Computed values

Calculations on an O atom (bonded to 2 In and 1 Zn; 1.82 Å from the defect) at interstitial H (charge -1; as a hydroxyl; nearest metals Ga at 2.5 Å, In at 2.6 Å, Zn at 2.8 Å, Zn at 2.9 Å and In at 3.1 Å) in amorphous-phase InGaZnO4 with r²SCAN (remark: such values missed their lab check; a learned potential made the glass; it may ionize in a larger cell; metals trap two of the electrons, and in HSE06 such forms are almost never as stable as charge +1) yield a ¹⁷O quadrupole coupling C_Q (eQV_zz/h) of 3.46 MHz and an EFG asymmetry parameter η of 0.48. With r²SCAN+rVV10//rev-vdW-DF2, we obtain for the formation of 2 H* from surface-bound H2 on the (111) facet of Ir with CH2CHCH2 already adsorbed at an areal density of 1.9 nm⁻² (slab area 1.03 × 10⁻¹⁴ cm² per cell) (remark: not checked against measurements) a reaction energy at infinite separation of the adsorbed species of -1.02 eV. With r²SCAN+rVV10, we obtain for the band of the rock of CH3 bonded to N (mixed with the antisymmetric Hf-N stretch of N bonded to two C and Hf; the 3rd highest in wavenumber of 3 such; 2 modes per cell) at the reacting site after the step N-H* + Hf(NMe2)4 → N-Hf(NMe2)3* + HNMe2 on β-Si3N4(0001) with 6.0 NH2 and 6.0 NH per nm² (1.5 nm² cell) (remark: not checked against measurements; the product may have lower forms) a surface-normal component of the infrared intensity per cell of 11 km/mol. With GGA-PBEsol, we obtain for the band of the antisymmetric C-H stretch of CH2 bonded to C and Si (mixed with the antisymmetric C-H stretch of CH2 bonded to two C; one mode per cell) at the reacting site after the step Si-H* + Si(nPr)Cl3 → Si-Si(nPr)Cl2* + HCl on H–Si(100)(2×1) with one Si–H bond per dimer atom (computational cell 1.2 nm² in area) (remark: the product may have lower forms) a harmonic vibrational wavenumber ν̃ of 2983 1/cm. Calculations on the reaction TiCpCl* → Ti(Cp)* + Cl* on N/Ti-terminated TiN(100) with rev-vdW-DF2 (remark: this method puts whole depositions too far uphill) yield a reaction energy at infinite separation of the adsorbed species of 1.29 eV. Calculations on CH3C(C)O adsorbed on Ru(10-15) with rev-vdW-DF2 (remark: this method missed its lab check) yield a formation energy referenced to gas-phase CH4, H2O and H2 of 1.66 eV. Calculations on a C atom (in CH3Al; bonded to 3 H and Al) of reacted AlHMe2 (split into CH3Al (on Co and Si), H (on Co and Si) and CH3 (on Si)) on Si-terminated bare CoSi2(111) surface (outermost trilayer Si-Co-Si) (adsorbate coverage of 0.91 per nm²) with RPBE ΔSCF on r²SCAN+rVV10 geometries (remark: not checked against measurements; other products may be lower) yield a core-level C 1s binding-energy shift (relative to C bonded to 3 H and Al in gaseous AlHMe2, after adding the adsorbate-free surface's work function) of -1.41 eV. Calculations on W in an interstitial position (W(i)) in ordered Hf0.5Zr0.5O2 (Cmmm) with HSE (remark: a lower state may be missing; the carriers may be the host's own; a charge may not be stable; this method missed its lab check) yield a lowest stable charge state of -4 e. Calculations on He in an interstitial position (He(i)) in fcc Al (lowest-energy state along the hop path) with RPBE (remark: a rival form or path lies close; the same calculation in PBEsol missed its lab check) yield an elastic dipole P, with P_ij = P δ_ij (positive for expansion of the host) of 7.2 eV. Calculations on a free-standing (010) film of 6 cation layers cut from polar orthorhombic (Pca21) HfO2 (polar axis c, bare) with one-shot HSE06 on r²SCAN+rVV10 orbitals and geometries (remark: not checked against measurements; the k-mesh can miss a band edge) yield a depth of the bulk conduction band minimum below the mean vacuum level of the two faces of 2.33 eV. With ωB97M(2)//PBE0-D3(BJ), we obtain for the gas-phase reaction Si(NHEt)(OMe)3 → SiH(OMe)3 + HN=CHMe (remark: not checked against measurements) a reaction enthalpy ΔH_r at T = 298 K of 162.4 kJ mol⁻¹. With GGA-PBEsol, we obtain for monoclinic (P21/c) ZrO2 with Ti on 6.25% of the cation sites (clamped to the polar phase's (111) plane at +3% biaxial strain, in its own lowest orientation, one quasi-random Zr30Ti2O64 cell) (remark: not checked against measurements) a shortest edge length of the pseudo-cubic unit cell of 4.964 Å, a middle pseudocubic lattice parameter of 5.139 Å and a largest pseudocubic lattice parameter of 5.333 Å. Calculations on an ordered monolayer of the phosphonic acid C12H27O3P (R-PO(OH)2 → RPO3H* + ½ H2, R = dodecyl) on clean rhodium (111) surface (Γ = 4.02 molecules nm⁻², 1/cell) with optB88-vdW on rev-vdW-DF2 geometries (remark: not checked against measurements; noisy by about 0.05 eV) yield a substrate work function before coating of 5.47 eV. With RPBE//rev-vdW-DF2, we obtain for HCOOH adsorbed on Mo(321) (remark: the same calculation in rev-vdW-DF2 missed its lab check on binding energies) a ΔG of adsorption at 200 °C and a pressure of 10 Pa, harmonic adsorbate model of 0.21 eV, a ΔG of adsorption at 300 °C and a pressure of 10 Pa, harmonic adsorbate model of 0.47 eV and a ΔG of adsorption at 400 °C and a pressure of 10 Pa, harmonic adsorbate model of 0.73 eV. Calculations on the gas-phase dissociation Rh(hfac)⁻ → Rh⁻ + hfac (hfac: hexafluoroacetylacetonato) with ωB97M-V//ωB97X-D3(BJ) (remark: not checked against measurements; spin-contaminated; an atom's spin-orbit lowering may be too small) yield a fragmentation energy at 0 K of 4.39 eV. Calculations on gaseous SiOCl(OH) (name: chloro(hydroxo)oxosilicon) with binary-encounter-Bethe (BEB) theory on Hartree-Fock orbitals with an ωB97M-V threshold (remark: not checked against measurements) yield an electron-impact ionization rate constant (Maxwellian EEDF, T_e = 2 eV) of 1.1e-16 m³/s, an electron-impact ionization rate constant (Maxwellian EEDF, T_e = 3 eV) of 1.1e-15 m³/s, an electron-impact ionization rate constant (Maxwellian EEDF, T_e = 5 eV) of 8.5e-15 m³/s and an electron-impact ionization rate constant (Maxwellian EEDF, T_e = 10 eV) of 5.1e-14 m³/s. Calculations on an ordered monolayer of the aminosilane C16H21NSi (O-H* + R-SiMe2(NMe2) → O-SiMe2R* + HNMe2, R = biphenyl-4-yl) on hydroxylated α-Al2O3(0001), with 15.3 bridging OH per nm² (2.56 molecules per nm², 2 per cell) with rev-vdW-DF2 (remark: this kind of calculation missed its lab check; such tilts were far too large) yield a mean θ_tilt (tail axis to surface normal) of 47.5 °. Calculations on the reaction CH3CHCH2* → CH3CHCH* + H* on Hf/N-terminated HfN(100) with harmonic transition-state theory on rev-vdW-DF2 (remark: this method missed its lab check on barriers; the program warned about an electronic state) yield a log10(k_1/s⁻¹), forward step, T = 200 °C of 4.5, a log10(k_1/s⁻¹), forward step, T = 300 °C of 6.1, a log10(k_1/s⁻¹), forward step, T = 400 °C of 7.2, a common logarithm of the rate constant of the back reaction in s⁻¹ per site, at 300 °C and unit coverages of 5.9 and a log10 of the reaction probability per gas-surface collision at 300 °C of -3.0. Calculations on a Ga atom (bonded to 5 O and 1 H; to 5 O without the defect; 1.76 Å from the defect) at an O vacancy holding one H (charge +1; as H on metal; the missing O was bonded to 2 In and 2 Ga; nearest metals Ga at 1.8 Å, Ga at 2.2 Å, In at 2.3 Å, In at 2.7 Å and Ga at 3.5 Å) in In-Ga-O in the amorphous phase (In:Ga at. ratio 1:2) with LAK on r²SCAN geometries (remark: such values missed their lab check; a learned potential made the glass; includes a lasting rearrangement of the glass; the sign means little, as η is near 1) yield a ⁷¹Ga quadrupole coupling constant (C_Q) of 14.7 MHz. Calculations on wurtzite-structure AlN with 33.3% of its cation sites occupied by Lu ((0001)-oriented film at +1% biaxial strain, single Al32Lu16N48 special quasirandom structure, monodomain) with DFT-LDA (remark: the same calculation in r2SCAN+rVV10 missed its lab check) yield a piezoelectric modulus d33,f of a laterally clamped film along the surface normal of 13.34 pm/V. With r²SCAN+rVV10, we obtain for the etch step (*O)3SiF + HF(g) + H2O(g) → (*O)2SiF2 + *OH + H2O(g) (HF breaking the Si-O back bond, with H2O as the proton's relay) on (101)-oriented SiO2 in the alpha-cristobalite phase with 4.9 surface F atoms per nm² (simulation box with 1.63 nm² in-plane area) a calculated E_gap (thin slab, incl. surface states, before reaction) of 7.07 eV and a calculated HOMO–LUMO gap of the thin slab after the step (including surface states, any gaseous product removed) of 7.03 eV. With LDA on r²SCAN+rVV10 geometries, we obtain for an unsupported (100) nanosheet comprising 6 cationic layers of orthorhombic Pca21-ZrO2 ([001] polar axis, added O coverage of 1 per 26 Å² on each face, bound as peroxide) (remark: not checked against measurements; it may have no barrier to the lower form; only metastable) a surface energy γ (mean of both faces, relative to the crystal and free O2 at 0 K) of 1.48 J/m2, an excess energy over the bulk monoclinic (P21/c) polymorph and free O2 molecules at 0 K of 435.8 meV per cation, a surface peroxide formation energy E_f per extra O atom (bare slab reference, O2 reservoir, negative if favorable) of -0.417 eV and a vacuum-level difference ΔE_vac between the two sides (absolute value) of 0.00 eV. Calculations on a W-for-Si substitution (WSi) in 4H-SiC (4H polytype, quasi-cubic silicon site, +1 charge state, spin-1/2, approximately Cs symmetry) with DD-PBE0 on HSE06 geometries yield a N↑ − N↓ summed over all C atoms of 0.15 electrons, a N↑ − N↓ summed over all Si atoms of 0.17 electrons and a N↑ − N↓ summed over all W atoms of 0.68 electrons. With ωB97M-V/SMD//B3LYP-D4 with no outer waters, we obtain for [Ru(C3H4N2)(OH)(H2O)4]+ in aqueous media (octahedral, singlet, ligand bound by 1 ring N, protonated at ring N; ligand, in any protonation state: imidazole) a ligand ring N–Ru Wiberg bond order of 0.47, a Wiberg bond index (WBI) between Ru and the hydroxo ligand of 0.46, a lowest Ru–O(H2O) WBI of 0.22 and a max. WBI(Ru–OH2) of 0.28. Calculations on the aqueous oxidation of the Si-Ge bond of SiH2(GeH3)-GeH3 (a cluster model of SiGe) by HO2⁻ (3 further explicit waters, etchant at 1 mol/L, multistep oxidation) with PBE0-D3(BJ)/SMD//B3LYP-D4 (remark: this method missed its lab check; the change with temperature is unreliable; ωB97M-V's barriers for Ge and SiGe are far above those from measured etch rates) yield a log10 k (Eyring, per bond, k in s⁻¹, 80 °C, 1 M etchant) of 4.4. Calculations on polar orthorhombic (Pca21) ZrO2 with Ga on 3.12% of the cation sites and Ta on 3.12% of the cation sites (zero stress, single Zr30GaTaO64 SQS, single domain, axis 1 ∥ long axis, axis 3 ∥ P (fluorite reference)) with r²SCAN+rVV10 (remark: not checked against measurements) yield an elastic constant C44 of 83 GPa, an elastic constant C55 of 84 GPa and an elastic constant C66 of 119 GPa. Calculations on the reaction Si-N + CH3OH → Si-OCH3 + H-N of one molecule with one Si-N bond in Si44N62H26 supercell representing amorphous SiN:H with 20 at% H (one representative scissile bond (1.76 Å), attacked Si centre bound to 4 N, leaving-group N bound to 1 H and 2 Si at 103° and 121° to the scissile bond) with r²SCAN+rVV10 (remark: barely checked against measurements; the glass is a bond-switching model; other bonds change too; probably about 0.2 eV too low, to judge by coupled cluster on molecules; includes the molecule's move from another atom, where it may react more easily; the attacked bond doesn't fully break) yield a transition-state energy above the molecule's lowest state beside the bond of 1.74 eV. Calculations on O adatom on a freestanding 2H-MoTe2 monolayer with HSE (remark: the same atoms are lower as another defect; not checked against measurements) yield a binding energy of the free neutral atom to the sheet (positive if bound) of 2.38 eV. With r²SCAN, we obtain for a Rh-for-Mg substitution (RhMg) in rock-salt MgO (q = +1) an off-centre shift of rhodium relative to the lattice site of 0.00 Å. With r²SCAN, we obtain for an Ir atom occupying an W site in amorphous Ru46W28N26 (mean of the per-site values) (remark: not checked against measurements; a learned potential made the glass; some hops end in hardly any well; only 2 sites gave a value; sites were chosen for an easy hop of the host's atom) a hopping barrier to a neighbouring vacant W site of 1.34 eV and a difference in vacancy-mediated diffusion activation energy from W self-diffusion, taken as barrier difference less vacancy binding energy of 0.08 eV. Calculations on a Zr atom (bonded to 2 Cl and 10 C) of gaseous dichlorobis(cyclopentadienyl)zirconium (ZrCp2Cl2) (free molecule) with r²SCAN ΔSCF on r²SCAN+rVV10 geometries (remark: its lab check passed, but lacked some of these elements; less sure for a transition metal in a compound) yield a Zr 3d5/2 core-level shift with respect to Zr bound to 4 Cl atoms in gaseous ZrCl4 of -2.21 eV, an initial-state part of BE(Zr 3d5/2) − BE(3d5/2 of Zr bonded to 4 Cl in ZrCl4 gas) of -1.55 eV and a core-hole screening part of the Zr 3d5/2 CLS relative to Zr coordinated to 4 Cl in an isolated ZrCl4 molecule of -0.66 eV. With PBE0-D3(BJ)//ωB97X-D3(BJ), we obtain for the gas-phase ion-pair formation e⁻ + nPrCOOH → nPr⁺ (rearranged) + HOCO⁻ + e⁻ (parent molecule: butyric acid) (remark: not checked against measurements) a 0 K thermochemical threshold energy of 9.83 eV.